DFT results

compound	space group	system	theory	nearest-neighbor distance of Ar at the dislocation core [Å]	q_Löwdin(Ar) at the dislocation core [e]	distance r from the core center, most stable site [Å]	excess Voronoi cell volume at its preferred segregation site in the solute-free core [%]
Ta	Im-3m	Ar on Ta's site at the 1/2⟨111⟩ 71° mixed dislocation, Burgers vector 1/2⟨111⟩, line along ⟨111⟩, glide plane (110), one defect per 8.5 Å of line	GGA-PBEsol	2.51	0.58	1.0	-4.3